Computed values

additional Sb atom in organosilicate glass (SiCOH) containing one CH3 group for every three Si, charge 0, mean over cells
functional: r²SCAN
remark: the glass is a bond-switching model
Bader charge of Sb in the initial state of the migration: 0.37 e
net spin moment at the start of migration: 1 μB
nearest-neighbour distance of Sb in the initial state of migration: 2.17 Å
strain energy of the glass in the initial state of migration: 4.27 eV

reaction Rh(EtCp)(cod)* → Rh(cyclo[C(CHCH3)CHCHCHCH])(cod)* + H* on Rh(111) precovered with 7.6 O per nm², 1.57 nm² cell, cod: 1,5-cyclooctadiene
functional: harmonic transition-state theory on r2SCAN+rVV10//rev-vdW-DF2
remark: the same calculation in rev-vdW-DF2 missed its lab check on clean surfaces' barriers; includes a transfer of charge that depends on the cell, and is probably overstated; the layer has a lower arrangement that the search missed; the layer rearranges into a higher form than its reference, and a lower one may exist; the search may have missed a lower arrangement of the layer; the slab's lower magnetic state isn't used; may be too fast, as any rise to the separated fragments isn't counted
log10(k_1/s⁻¹), forward step, T = 200 °C: 9.5
log10(k_1/s⁻¹), forward step, T = 300 °C: 9.9
log10(k_1/s⁻¹), forward step, T = 400 °C: 10.2

aluminum (Fm-3m), substitutional Co
functional: r²SCAN
local magnetic moment on Co: 0.49 μB
V_rel: -11.4 Å³
shortest Co-Al interatomic distance: 2.74 Å

the first transition state in the aqueous cleavage of the Si-O bond of Si(OH)F2-OSiH3 (a cluster model of SiO2) by H3PO4, 1 further explicit water, etchant at 1 mol/L, associative path; at this point: Si-O forms
functional: ωB97M-V/SMD//B3LYP-D4
Si-O WBO (bond to leaving group): 0.76
IAO atomic charge at the Si centre: 2.02 e
IAO atomic charge on the departing O atom: -1.02 e
WBI of the forming Si–O bond: 0.21

Ir(C2H4)2(acac) adsorbed on Ir(111) precovered with 11.2 Al per nm², 1.61 nm² cell, acac: acetylacetonate
functional: rev-vdW-DF2
remark: this method missed its lab check on clean surfaces; the surface itself rearranges; an adsorbed state may be short-lived; the search may have missed a lower arrangement of the layer
binding energy to the surface (negative if bound): -3.65 eV

clean m-HfO2(001), F atom (bonded to S; one of 5 alike) of intact adsorbed SF6, coverage 0.95 per nm²
functional: r2SCAN ΔSCF on r2SCAN+rVV10 geometries
remark: not checked against measurements; the surface is metastable, as it has a lower form
F 1s BE shift, initial-state part (reference: F bonded to S in gas-phase SF6): 1.04 eV

hydroxylated cubic bixbyite In2O3(111) with 3.4 bridging OH groups per nm², reaction OH* + MeSO3H → O3SMe* + H2O (surface group's replacement), 1.78 nm² cell
functional: HSE06-D3(BJ)//r2SCAN+rVV10
remark: not checked against measurements; a barrierless path may exist; a higher saddle may lie on the way; a lower path may exist; the product isn't quite the equation's; the saddle covers only a later part of the step; the saddle covers only part of the step
E_a,rev (from adsorbed products): 0.32 eV

(2×1)-reconstructed Si(100) surface with each dimer capped by one OH and one H and all OH on the same side of the row, band of the Si-O stretch of O bonded to Mo and Si (mixed with the symmetric Mo-O stretch of O bonded to Mo and Si; the higher in wavenumber of 2 such; one mode per cell) at the reacting site after the step O-H* + O-MoO2Cl* → (O)2MoO2* + HCl (earlier: MoO2Cl2 binds at O-H and loses Cl as HCl), 1.2 nm² cell
functional: rev-vdW-DF2
remark: the product may have lower forms
ω_harm: 805 cm-1

the reaction MoO2(acac)2* → MoO(acac)2* + O* on Mo(111), acac: acetylacetonate
functional: rev-vdW-DF2
remark: this method puts whole depositions too far uphill
reaction energy E_rxn, non-interacting separate adsorbates: -0.91 eV

MgCl2(10-14) surface, reaction Mg(dmae)* + Cl* → Mg vacancy + MgCl(dmae)(g) (dmae = 2-dimethylaminoethoxide) at a top Mg atom (originally bonded to 5 Cl), 1.56 nm² cell
functional: ωB97M-V//r2SCAN+rVV10
remark: not checked against measurements
desorption energy of the etching product: 4.16 eV

a-GaZnO (Ga:Zn = 1:5), Ga atom (bonded to 4 O; 3.58 Å from the defect) at an O vacancy holding one H (charge -1; as H on metal; the missing O was bonded to 4 Zn; nearest metals Zn at 1.6 Å, Zn at 1.7 Å, Zn at 1.7 Å, Zn at 2.2 Å and Zn at 3.5 Å)
functional: HSE06 on r2SCAN geometries
remark: such values missed their lab check; a learned potential made the glass; metals trap two of the electrons, and in HSE06 such forms are almost never as stable as charge +1
C_Q(⁷¹Ga): 11.7 MHz

β-Si3N4(0001) with surface Si-H and NH densities of 6.0 and 6.0 nm⁻², etch step (*N)2(*NH)SiH + HF(g) + HF(g) → (*N)2(*NH)SiF + HF(g) + H2(g) (HF replacing H, with a second HF as the proton's relay), 1.50 nm² cell
functional: r2SCAN+rVV10
length of the new silicon–fluorine bond in the reaction product: 1.61 Å